Computed values

We ran r2SCAN molecular dynamics on one impact of a neutral 15 eV He atom on clean (100)-oriented tungsten surface (perpendicular impact on a slab at 0 K, lateral offsets of 0.70 Å from an uppermost W and 1.64 Å from W lying 1.5 Å below the top, depth positive below the highest host atom) (remark: one trajectory, not a mean) and found that its projectile nearest-neighbour distance after 0.5 fs is 3.49 Å, its projectile nearest-neighbour distance after 2.9 fs is 2.86 Å, its projectile nearest-neighbour distance after 5.3 fs is 2.23 Å, its projectile nearest-neighbour distance after 7.8 fs is 1.63 Å, its projectile nearest-neighbour distance after 10.6 fs is 1.18 Å and its projectile nearest-neighbour distance after 11.1 fs is 1.18 Å.
When one impact of a neutral 15 eV Ar atom on Si(100)-(2×1), with one Cl on each dimer atom (incident along the normal, aimed at a point 0.1 Å from the highest Si atom, on a line that passes 0.75 Å from Cl 1.9 Å above the top and 0.10 Å from Si at the top, slab at 0 K, depths below the host's highest atom, negative above it) is calculated with r2SCAN molecular dynamics (remark: one trajectory, not a mean), the projectile nearest-neighbour distance after 58 fs is 2.44 Å, the projectile nearest-neighbour distance after 99.9 fs is 3.29 Å, the projectile nearest-neighbour distance after 183.9 fs is 3.25 Å, the projectile nearest-neighbour distance after 267.9 fs is 3.48 Å, the projectile nearest-neighbour distance after 351.9 fs is 3.85 Å and the projectile nearest-neighbour distance after 435.9 fs is 4.06 Å.